First-principles data

CsAg (space group Pm-3m) by r2SCAN meta-GGA => shear modulus 6 GPa, Young's modulus 14 GPa
Al2SeO6 (space group P4_2/mnm), (100)-oriented surface by r2SCAN meta-GGA => ionization energy 8.3 eV